First-principles data

gas-phase addition pathway from OsO$_{4}$ + N$_{2}$H$_{4}$ to OsO$_{3}$(NH$_{2}$NH)(OH) by PW6B95-D3(BJ)//ωB97X-D3(BJ) (remark: not checked against measurements; a species has a lower, rearranged form) -> reaction enthalpy ΔH$_{r}$ (298 K) 43.0 kJ/mol
the gas-phase protolysis Ta(CH3O)(CH3)2Cl2 + CH3OH → Ta(CH3O)2(CH3)Cl2 + CH4 by CCSD(T)//ωB97X-D3(BJ) (remark: the same calculation in ωB97M-V missed its lab check on transition metals' reaction enthalpies) -> reaction enthalpy ΔH$_{r}$ (298 K) -169.3 kJ/mol